Computed values

Formula; Case; Method; Remark; Result
N_O defect in amorphous InGaZnO4 with a low mass density of 5.53 g cm⁻³; site-averaged; r2SCAN meta-GGA; "a learned potential made the glass; not checked against measurements, and a related check on crystals missed; a single hole may be bound too weakly"; correlation energy U including structural relaxation 0.23 eV
carbon interstitial (C_i) in the vicinity of the SiO2–4H-SiC(11-20) interface; amorphous SiO2 side of interface 1, depth 0.9 Å, bound to 1 C and 2 Si in the +2 charge state, 1 C and 2 Si in the -2 state; HSE06 hybrid DFT; "one site in one model; includes a wider rearrangement of the stack; the defect moves or rebonds away from this site; not converged with the cell's size; this method missed its lab check"; effective U for charge state -1 0.46 eV
N_O in amorphous In-Ga-Zn-O (In:Ga:Zn = 1:2:1); 3-fold O site, pre-defect distances 1.82/1.87 Å to Ga and 2.08 Å to In; r2SCAN meta-GGA; "a learned potential made the glass; not checked against measurements, and a related check on crystals missed; a single hole may be bound too weakly; one site in one model"; correlation energy U including structural relaxation 0.99 eV
interstitial O2 molecule in a-InGaZnO of composition In:Ga:Zn = 2:1:1; at a site beside a void where it rests at charge 0 as a triplet O2 molecule, with O bonded to no metal, and O bonded to Zn at 2.38 Å, In at 2.63 Å; DD-PBE0; "a learned potential made the glass; not checked against measurements, and a related check on crystals missed; one site in one model"; correlation energy U including structural relaxation -0.26 eV
an interstitial O2 molecule in amorphous In-Ga-Zn oxide (In:Ga:Zn = 4:1:1); at a site beside a void where it rests at charge 0 as a triplet O2 molecule, with O bonded to In at 2.49 Å, and O bonded to no metal; r2SCAN meta-GGA; "a learned potential made the glass; not checked against measurements, and a related check on crystals missed; one site in one model; includes a lasting rearrangement of the glass"; correlation energy U including structural relaxation 0.06 eV
peroxide state of self-trapped holes (charge +2) in amorphous Ga-Zn oxide with cation ratio Ga:Zn = 1:1; on atoms within a few Å of an O site at the top of the valence band, originally bonded to Zn at 1.86 Å, Ga at 1.97 Å, Zn at 2.01 Å, Zn at 2.01 Å; r2SCAN meta-GGA; "a learned potential made the glass; not checked against measurements, and a related check on crystals missed; a single hole may be bound too weakly; one site in one model; the holes would rather be in the valence band"; correlation energy U including structural relaxation 0.25 eV
Si dangling bond (backed by three Si) near the interface of HfO2/nitrided SiO2 on Si(001); 1.1 Å beneath the top (001) surface of Si in contact with SiO2, interface 1; r2SCAN meta-GGA; "one site in one model; the same calculation in HSE06 failed its lab check"; effective U for charge state 0 0.37 eV
interstitial-type H defect near the boundary of non-crystalline HfO2 on non-crystalline SiO2; z = 2.5 Å into a-SiO2 (z = 0 at interface 2), nearest bonded atoms 1 O at q = +1 and 1 Si at q = -1; r2SCAN meta-GGA; "one site in one model; includes a wider rearrangement of the stack; the H stays a proton, with its electrons on the stack's own atoms; not converged with the cell's size; the same calculation in HSE06 missed its lab check"; effective U for charge state 0 -2.71 eV
Si dangling bond (two Si and one O back bonds) near the interface of Hf0.5Zr0.5O2 on Si(001) with a SiO2 interlayer; 0.6 Å beneath the top (001) surface of Si in contact with SiO2, interface 1; TASK; "one site in one model; the same calculation in HSE06 failed its lab check"; effective U for charge state 0 1.10 eV
interstitial oxygen in amorphous indium gallium oxide (In:Ga = 1:2); local structure when q = 0: peroxide unit, O–Ga/O–In = 1.95/2.36 Å for one O and 1.91/2.17 Å for the other; r2SCAN meta-GGA; "a learned potential made the glass; not checked against measurements, and a related check on crystals missed; a single hole may be bound too weakly; one site in one model; includes a lasting rearrangement of the glass"; correlation energy U including structural relaxation 0.10 eV
interstitial O2 molecule in a-InGaO with In:Ga = 2:1; void-adjacent site where it sits as triplet O2 in charge state 0, neither O bonded to a metal; HSE06 hybrid DFT; "a learned potential made the glass; not checked against measurements, and a related check on crystals missed; one site in one model; includes a lasting rearrangement of the glass"; correlation energy U including structural relaxation -0.20 eV
interstitial oxygen in amorphous indium gallium oxide (In:Ga = 1:5); peroxo species when q = 0, r(O–Ga) = 1.97, 2.01 Å and, for the partner atom, r(O′–Ga) = 1.92, 2.02 Å; HISS; "a learned potential made the glass; not checked against measurements, and a related check on crystals missed; a single hole may be bound too weakly; one site in one model"; correlation energy U including structural relaxation -1.74 eV
amorphous Ga2O3 containing an O_i defect; peroxo species when q = 0, r(O–Ga) = 1.95, 1.97 Å and, for the partner atom, r(O′–Ga) = 1.91, 2.03 Å; HSE06 hybrid DFT; "a learned potential made the glass; not checked against measurements, and a related check on crystals missed; a single hole may be bound too weakly; one site in one model"; correlation energy U including structural relaxation -0.53 eV
interstitial H near the interface of Si3N4 on Si(001); 0.3 Å into the Si from interface 2, bonded to 1 N at charge +1, bonded to 1 Si at charge -1; HSE06 hybrid DFT; "one site in one model; the H stays a proton, with its electrons on the stack's own atoms; this method missed its lab check"; effective U for charge state 0 -0.52 eV
N on O's site in amorphous In-Zn oxide (In:Zn = 1:1); at an O site originally bonded to Zn at 1.93 Å, In at 2.11 Å, In at 2.13 Å, In at 2.62 Å; HSE06 hybrid DFT; "a learned potential made the glass; not checked against measurements, and a related check on crystals missed; a single hole may be bound too weakly; one site in one model"; correlation energy U including structural relaxation 0.03 eV
an N vacancy near the interface of Al2O3 on GaN(0001); 3.5 Å into the GaN from interface 2, the N face, (000-1), of GaN against Al2O3, at a site bonded to 4 Ga; HISS; "one site in one model; the same calculation in HSE06 missed its lab check"; "effective U for charge state +1 2.59 eV; effective U for charge state 0 -0.06 eV"
interstitial-type H defect near the boundary of non-crystalline Al2O3 on non-crystalline InGa3Zn2O8; distance to interface 1 = 0.6 Å, in a-Al2O3, CN(O) = 1 at q = +1, CN(O) = 2 at q = -1; TASK; "one site in one model; the H stays a proton, with its electrons on the stack's own atoms; the same calculation in HSE06 missed its lab check"; effective U for charge state 0 -3.07 eV
H interstitial near the interface of noncrystalline SiO2 on noncrystalline InGaZnO4 (model 2); z = 0.4 Å into a-SiO2 (z = 0 at interface 2), nearest bonded atoms 1 O at q = +1 and 1 Zn at q = -1; HISS; "one site in one model; the H stays a proton, with its electrons on the stack's own atoms; its depth differs with its charge; the same calculation in HSE06 missed its lab check"; effective U for charge state 0 -2.87 eV
interstitial oxygen in amorphous gallium zinc oxide (Ga:Zn = 1:5); peroxo species when q = 0, r(O–Zn) = 2.03, 2.04, 2.06 Å and, for the partner atom, r(O′–Zn) = 1.93, 2.10 Å; HSE06 hybrid DFT; "a learned potential made the glass; not checked against measurements, and a related check on crystals missed; a single hole may be bound too weakly; one site in one model"; correlation energy U including structural relaxation -0.47 eV
an interstitial O2 molecule in amorphous In-Ga-Zn oxide (In:Ga:Zn = 4:2:3); at a site beside a void where it rests at charge 0 as a triplet O2 molecule, with O bonded to In at 2.51 Å, In at 2.64 Å, and O bonded to no metal; r2SCAN meta-GGA; "a learned potential made the glass; not checked against measurements, and a related check on crystals missed; one site in one model"; correlation energy U including structural relaxation 0.47 eV
interstitial-type H defect near the boundary of non-crystalline Al2O3 on non-crystalline InGaZn4O7; z = 1.5 Å into a-Al2O3 (z = 0 at interface 2), nearest bonded atoms 1 O at q = +1 and 2 Al at q = -1; HISS; "one site in one model; its depth differs with its charge; the same calculation in HSE06 missed its lab check"; effective U for charge state 0 -3.99 eV
H_i close to the Si(110)–SiO2 boundary; Δz = 0.1 Å into Si from interface 2, 2 Si bonded in the +1 state, 1 Si in the -1 state; r2SCAN meta-GGA; "one site in one model; its depth differs with its charge; the same calculation in HSE06 missed its lab check"; effective U for charge state 0 -0.29 eV
N on O's site in amorphous In-Ga-Zn oxide (In:Ga:Zn = 2:3:1); at an O site originally bonded to Ga at 1.84 Å, Ga at 1.85 Å, In at 2.16 Å; r2SCAN meta-GGA; "a learned potential made the glass; not checked against measurements, and a related check on crystals missed; a single hole may be bound too weakly; one site in one model; the holes would rather be in the valence band"; correlation energy U including structural relaxation 1.08 eV
N vacancy near the SiO2/Si3N4 interface; a-Si3N4 side, 1.1 Å from interface 2, site with 3 Si nearest neighbors; TASK; "one site in one model; the defect moves or rebonds away from this site; the same calculation in HSE06 missed its lab check"; effective U for charge state 0 0.43 eV
interstitial oxygen in amorphous indium gallium oxide (In:Ga = 1:1); O_a–O_b peroxo species when q = 0, r(O_a–Ga) = 2.00 Å, r(O_a–In) = 2.16 Å, r(O_b–In) = 2.22, 2.34, 2.53 Å; HISS; "a learned potential made the glass; not checked against measurements, and a related check on crystals missed; a single hole may be bound too weakly; one site in one model"; correlation energy U including structural relaxation -0.71 eV
N_O in amorphous In-Ga-Zn-O (In:Ga:Zn = 5:1:3); 3-fold O site, pre-defect distances 1.91/1.99 Å to Zn and 2.25 Å to In; HISS; "a learned potential made the glass; not checked against measurements, and a related check on crystals missed; a single hole may be bound too weakly; one site in one model"; correlation energy U including structural relaxation -0.57 eV
nitrogen substituting for oxygen in amorphous indium zinc oxide with In:Zn = 2:1; site-averaged; DD-PBE0; "a learned potential made the glass; not checked against measurements, and a related check on crystals missed; a single hole may be bound too weakly"; correlation energy U including structural relaxation -0.28 eV
N_O in amorphous In-Ga-Zn-O (In:Ga:Zn = 1:4:1); fourfold oxygen site, bonds of 1.96 and 1.98 Å to Zn, 2.02 Å to Ga and 2.17 Å to In before defect formation; HISS; "a learned potential made the glass; not checked against measurements, and a related check on crystals missed; a single hole may be bound too weakly; one site in one model; includes a lasting rearrangement of the glass"; correlation energy U including structural relaxation -0.61 eV